DFT results

With harmonic transition-state theory on rev-vdW-DF2, we obtain for the reaction Ru(dmpd)* → Ru(CH3C(CH)CHC(CH2)CH3)* + H* on Ru(0001) (dmpd: 2,4-dimethylpentadienyl) (remark: this method missed its lab check on barriers) a log10 of the forward rate constant in s⁻¹ (200 °C) of 10.2, a log10 of the forward rate constant in s⁻¹ (300 °C) of 10.7, a log10 of the forward rate constant in s⁻¹ (400 °C) of 11.1 and a log10 of the backward rate constant in s⁻¹ (300 °C, per site at unit coverages) of 6.5.
With harmonic transition-state theory on RPBE//rev-vdW-DF2, we obtain for the loss of one H atom from adsorbed CCHCHCHCHCC to the Mo(110) surface, leaving CCHCHCCHCC* and H* a log10 of the forward rate constant in s⁻¹ (200 °C) of 7.7, a log10 of the forward rate constant in s⁻¹ (300 °C) of 8.8, a log10 of the forward rate constant in s⁻¹ (400 °C) of 9.5 and a log10 of the backward rate constant in s⁻¹ (300 °C, per site at unit coverages) of 5.5.